r²SCAN+rVV10 predicts that Lu(OH)2Cl (space group P2_1/m, No. 11) has a number of 1s electrons per hydrogen atom in filled states of 0.3, a hydrogen 1s band centre (filled states only, valence band top at zero) of -5.72 eV, a number of 3p electrons per chlorine atom in filled states of 5.5 and a chlorine 3p band centre (filled states only, valence band top at zero) of -1.48 eV.

DFT-r2SCAN gives Cs3(NH3)4F3 (space group I-43d, No. 220) a N quadrupolar coupling constant C_Q (absolute value) of 3.42 MHz, a highest N NQR frequency of 2.57 MHz, an EFG V_zz (H) of 3.19 ×10²¹ V/m², an asymmetry parameter of the electric field gradient at H of 0.13, a H quadrupolar coupling constant C_Q (absolute value) of 0.220 MHz and a highest H NQR frequency of 0.172 MHz.

r²SCAN+rVV10 predicts that Rb2MgSe2 (space group Ibam) has an electron effective mass m_e* along the c direction of 0.27 mₑ, an electron effective mass along the a axis of 0.27 mₑ and an electron effective mass along [010] of 0.30 mₑ.

r²SCAN+U predicts that Ba2TiMoO6 (space group I4/mmm, No. 139) has an average volume per atom of 13 Å³ per atom.

DFT-r2SCAN gives PdCrO4 (space group Cmmm, No. 65) a shortest Cr–O bond length of 1.85 Å and a shortest Pd–O bond length of 1.98 Å.

DFT-r2SCAN predicts that Mg8RhIn5 (space group I-4, No. 82) has a Fermi-level DOS projected onto Rh 4d orbitals (per eV per Rh atom) of 0.23, a Fermi-level DOS projected onto In 5s orbitals (per eV per In atom) of 0.090 and a Fermi-level DOS projected onto In 5p orbitals (per eV per In atom) of 0.52.

DFT-r2SCAN gives CeFe2Al10 (space group Cmcm, No. 63) an average Bader charge of Ce of 1.21 e, an average Bader charge of Fe of -3.07 e and an average Bader charge of Al of 0.49 e.

DFT-r2SCAN predicts that Pd6ZnAl (space group P4/mmm) has an average Bader volume of Pd of 16.3 Å3, an average Bader volume of Zn of 11.3 Å3 and an average Bader volume of Al of 6.9 Å3.

r²SCAN+rVV10 predicts that Y6NiSb2 (space group P-62m, No. 189) has a spontaneous magnetization of 0.21 T and a spin polarization P at the Fermi energy of 30 %.

DFT-r2SCAN predicts that Pd6Cu5Ge (space group Immm, No. 71) has a ρλ along the worst axis of 16.4 ×10⁻¹⁶ Ω m².

DFT-r2SCAN gives Ir2ZrSn (space group P63/mmc) a Fermi-level density of states of 0.61 per eV per atom.

DFT-r2SCAN gives Ca2Zn6Sn (space group P-3m1) a reflectance at 450 nm of 64 %, a reflectance at 550 nm of 71 %, a reflectance at 633 nm of 75 % and a reflectance at 650 nm of 75 %.

r²SCAN+rVV10 shifted to the HSE06 gap predicts that BaSb2F8 (space group C2/m) has an energy at which direct absorption first reaches 1 per micrometre of 6.30 eV, a computed optical absorption onset relative to E_g of 0.58 eV, an energy at which direct absorption first reaches 10 per micrometre of 6.35 eV, a direct absorption coefficient at 589 nm of 0.00 per μm and a theoretical maximum power conversion efficiency of a 0.5 μm thick solar cell from direct absorption of 0.0 %.

DFT-r2SCAN predicts that Ho3Ni6Si2 (space group Im-3m, No. 229) has a reflectance at 450 nm of 48 %, a reflectance at 550 nm of 67 %, a reflectance at 633 nm of 68 % and a reflectance at 650 nm of 69 %.

DFT-r2SCAN predicts that Au12Zn3Al (space group P4/mmm, No. 123) has a Fermi-level density of states of 0.32 per eV per atom.

DFT-HSE06 predicts that HfZr3N4 (space group R-3m, No. 166) has a computed VBM–CBM gap of 0.0 eV.

DFT-r2SCAN gives Ti2Au8Zn (space group C2/m, No. 12) a Fermi-level DOS projected onto Ti 3d orbitals (per eV per Ti atom) of 1.39, a Fermi-level DOS projected onto Au 5d orbitals (per eV per Au atom) of 0.085 and a Fermi-level DOS projected onto Zn 3d orbitals (per eV per Zn atom) of 0.006.

DFT-r2SCAN gives Yb2Au (space group Pnma, No. 62) a visible light transmission (VLT) through a 10 nm film of 28 %, a spectral width of the hyperbolic regime of 0.00 eV and a mean ε2 over 800–2500 nm (interband only, no Drude term) of 38.

DFT-r2SCAN predicts that TaPd9In2 (space group P4/mmm, No. 123) has a DOS(E_F) (with SOC) of 0.26 per eV per atom.

DFT-r2SCAN predicts that CaZr(AsO4)2 (space group C2/m) has a shortest As–O bond length of 1.64 Å, a shortest Zr–O bond length of 2.04 Å and a shortest Ca–O bond length of 2.32 Å.

DFT-r2SCAN gives LaIrGa6 (space group P4/mmm, No. 123) an ε_1 at 633 nm of -2.6 and an ε_2 at 633 nm of 20.

DFT-r2SCAN predicts that Ba3Pd8Bi (space group R3m, No. 160) has a ρλ along the worst axis of 75.5 ×10⁻¹⁶ Ω m².

DFT-r2SCAN gives Ta2BS (space group P63/mmc) an EFG V_zz (Ta) of 4.32 ×10²¹ V/m², an asymmetry parameter of the electric field gradient at Ta of 0.00, a Ta quadrupolar coupling constant C_Q (absolute value) of 331 MHz, a highest Ta NQR frequency of 70.9 MHz, an EFG V_zz (B) of 0.28 ×10²¹ V/m² and an asymmetry parameter of the electric field gradient at B of 0.00.

DFT-HSE06 gives CsTi(C2O4)2·5H2O (space group P2_1/m, No. 11) a size of the largest magnetic moment inside any titanium atomic sphere of 0.73 μB.